First-principles data

Within DFT (r2SCAN), ScPd5B (space group P4/mmm, #123) is found to have a per-atom electron population of the occupied Sc(3d) states of 1.7, a normalized first moment of the occupied Sc 3d projected density of states about EF of -2.46 eV, a per-atom electron population of the occupied Pd(4d) states of 9.3, a normalized first moment of the occupied Pd 4d projected density of states about EF of -2.85 eV, a per-atom electron population of the occupied B(2p) states of 2.4 and a normalized first moment of the occupied B 2p projected density of states about EF of -3.67 eV.

Within DFT (r2SCAN), ScAg2Zn2 (space group Cm) is found to have a per-atom electron population of the occupied Sc(3d) states of 2.2, a normalized first moment of the occupied Sc 3d projected density of states about EF of -1.92 eV, a per-atom electron population of the occupied Ag(4d) states of 9.8, a normalized first moment of the occupied Ag 4d projected density of states about EF of -5.33 eV, a per-atom electron population of the occupied Zn(3d) states of 10 and a normalized first moment of the occupied Zn 3d projected density of states about EF of -7.66 eV.

VGaAl (space group I4/mmm, #139) was studied in DFT (r2SCAN), where its per-atom electron population of the occupied V(3d) states equals 4.0, its normalized first moment of the occupied V 3d projected density of states about EF equals -1.63 eV, its per-atom electron population of the occupied Ga(4s) states equals 1.1, its normalized first moment of the occupied Ga 4s projected density of states about EF equals -6.96 eV, its per-atom electron population of the occupied Ga(4p) states equals 2.4 and its normalized first moment of the occupied Ga 4p projected density of states about EF equals -3.29 eV.

Li3Ca2NbO6 (space group C2/m) was studied in DFT (r2SCAN), where its per-atom electron population of the occupied Nb(4d) states equals 2.6, its occupied Nb 4d band center relative to the valence band maximum equals -3.13 eV, its per-atom electron population of the occupied O(2p) states equals 5.2 and its occupied O 2p band center relative to the valence band maximum equals -1.51 eV.